C3GeSi3Sn3 (Cm) was studied in PBEsol (remark: doubtful: the cell and its end members may not have kept one structure), where its formation energy referenced to the Cm phases of Sn3Si4C3 and Sn3Ge4C3 equals 39.60 meV per atom.